Computed values

SevenNet-0 (machine-learned potential) predicts that the Ni₆Cu₅Al (001) surface (space group Immm) (10.7 Å slab) has a surface energy of 1.75 J/m2.